Sc₅RhAu₄ (P4/mmm, tetragonal) by MS0 => electronic density of states near the Fermi level (within about 0.2 eV) 0.592 states/eV per atom
(010)-oriented Hf₃PTe₃ surface (P2₁/m, monoclinic), 5.7 Å thick layer by r2SCAN => electronic density of states near the Fermi level (within about 0.2 eV) 0.345 states/eV per atom
(101̄0)-oriented PtAl₄Si surface (R3̄m, rhombohedral), 7.3 Å thick layer by PBEsol => electronic density of states near the Fermi level (within about 0.2 eV) 0.385 states/eV per atom
(112̄0)-oriented LaHfAu₂Ga₂ surface (P6̄m2, hexagonal), 6.7 Å thick layer by r2SCAN => electronic density of states near the Fermi level (within about 0.2 eV) 0.711 states/eV per atom
Zr₂TaSe₆ (C2/m, monoclinic), nanosheet, number of layers: 2 by HSE06+D3(BJ) => electronic density of states near the Fermi level (within about 0.2 eV) 0.267 states/eV per atom
MoFe2Pt3 (P4/mmm), (110) surface, 3.8 Å film by r2SCAN (remark: doubtful) => electronic density of states near the Fermi level (within about 0.2 eV) 0.807 states/eV per atom
(010)-oriented HfZrVN₃ surface (Imm2, orthorhombic), 4.4 Å thick layer by r2SCAN => electronic density of states near the Fermi level (within about 0.2 eV) 0.394 states/eV per atom, electron spin polarization in an energy window around EF 12.99 %, largest atomic spin magnetic moment 1.954 μB
Nb₂TiSe₆ (C2/m, monoclinic) by LDA => electronic density of states near the Fermi level (within about 0.2 eV) 0.599 states/eV per atom
NiCu4, (110) film, about 8 Å thick ({210} on the underlying cubic axes), with Ir for the outermost Cu by PBEsol => electronic density of states near the Fermi level (within about 0.2 eV) 1.320 states/eV per atom, electron spin polarization in an energy window around EF -52.35 %, largest atomic spin magnetic moment 0.639 μB
Cu₃Si (tricopper silicide) (Pm3̄m, cubic), (111)-oriented surface, 6.2 Å thick layer by r2SCAN => electronic density of states near the Fermi level (within about 0.2 eV) 0.378 states/eV per atom
TaAlSi, slab model of the (0001) surface, approximately 11 Å thick, with Ge on the outermost Al sites by HSE06 => electronic density of states near the Fermi level (within about 0.2 eV) 0.292 states/eV per atom
(001)-oriented Ti₂AlO₅ surface (Cmcm, orthorhombic), 4.8 Å thick layer by r2SCAN => electronic density of states near the Fermi level (within about 0.2 eV) 0.561 states/eV per atom
(100)-oriented Y₃Ir surface (Pnma, orthorhombic), 7.2 Å thick layer by TM => electronic density of states near the Fermi level (within about 0.2 eV) 1.394 states/eV per atom
NbW (P4/nmm), (001) surface, 19.4 Å film by HSE06 => electronic density of states near the Fermi level (within about 0.2 eV) 0.693 states/eV per atom
Ti₂C (dititanium carbide) (P3̄m1, trigonal), (112̄0)-oriented surface, 9.1 Å thick layer by rev-vdW-DF2 => electronic density of states near the Fermi level (within about 0.2 eV) 1.023 states/eV per atom
VGa3 (I4/mmm) by WC => electronic density of states near the Fermi level (within about 0.2 eV) 0.250 states/eV per atom, Fermi-surface average of vF 2.211 10⁵ m/s
(010)-oriented TaVWSi₆ surface (Fmm2, orthorhombic), 7.9 Å thick layer by r2SCAN => electronic density of states near the Fermi level (within about 0.2 eV) 0.560 states/eV per atom
BaZn2Si2 (I4/mmm), (100) surface, 8.9 Å film by PBEsol => electronic density of states near the Fermi level (within about 0.2 eV) 0.291 states/eV per atom
(100)-oriented Rh2O3(II)-type iron sesquioxide surface, 3.4 Å thick layer by PBEsol => electronic density of states near the Fermi level (within about 0.2 eV) 0.664 states/eV per atom, electron spin polarization in an energy window around EF -63.31 %, largest atomic spin magnetic moment 2.459 μB
TaPt₂, slab model of the (001) surface, approximately 10 Å thick, with Ag on the outermost Pt sites by LDA => electronic density of states near the Fermi level (within about 0.2 eV) 0.754 states/eV per atom
CaCuBi (P4/nmm, tetragonal) by r2SCAN => electronic density of states near the Fermi level (within about 0.2 eV) 0.102 states/eV per atom, Hill-averaged shear modulus GH 25.98 GPa, Young's modulus (Voigt–Reuss–Hill average) 66.39 GPa, C11 92.84 GPa, C12 20.98 GPa, C13 34.87 GPa
(100)-oriented Sr₂SnSb₂ surface (P4/mbm, tetragonal), 16.4 Å thick layer by r2SCAN (remark: doubtful) => electronic density of states near the Fermi level (within about 0.2 eV) 0.262 states/eV per atom
(100)-oriented Rh₂In₅ surface (C2/m, monoclinic), 13.2 Å thick layer by PBEsol => electronic density of states near the Fermi level (within about 0.2 eV) 0.442 states/eV per atom
ThC (thorium(IV) carbide), slab model of the (001) surface, approximately 8 Å thick, with Y on the outermost Th sites by PBEsol+SOC => electronic density of states near the Fermi level (within about 0.2 eV) 0.540 states/eV per atom